DFT results

Q: What does DFT (PBEsol) give for BaGaAlSe₄ (#125) ((001)-plane biaxial strain: -1.5%)?
A: The V/N is 27.5 Å^3/atom.

Task: estimate the DFT (PBEsol) result for LaZnGaAl2 (Imm2).
Answer: V/N 19.7 Å^3/atom

Q: What does PBE0+SOC give for BaSrTiTe₄ (#11)?
A: The V/N is 37.2 Å^3/atom.

Task: estimate the r2SCAN meta-GGA result for Ga5PAsSb3 (R3m).
Answer: V/N 25.9 Å^3/atom

Q: What does DFT-LDA give for SrPdAuSi₂ (#22)?
A: The V/N is 18.3 Å^3/atom.

Q: What does PET-OMat-S (machine-learned potential) give for Ca₂IrGaN (#123)?
A: The V/N is 19.5 Å^3/atom.

Q: What does DFT (PBEsol) give for Ir₂ZnGa (#123)?
A: The V/N is 13.5 Å^3/atom.

Q: What does PET-OMAD-S (machine-learned potential) give for In4NSb2As (Pmm2)?
A: The V/N is 27.3 Å^3/atom.

Q: What does DFT (PBEsol) give for Cs₂HgPbCl₆ (#225)?
A: The V/N is 32.1 Å^3/atom.

Task: estimate the vdW-DF3-opt2 result for CaNiSn (P4/nmm).
Answer: V/N 22.0 Å^3/atom

Q: What does r2SCAN+D3(BJ) give for Cl₃F (#36) (external pressure of 6 GPa)?
A: The V/N is 18.2 Å^3/atom.

Q: What does HSE06 hybrid DFT give for AuAlSSe (#24)?
A: The V/N is 22.4 Å^3/atom.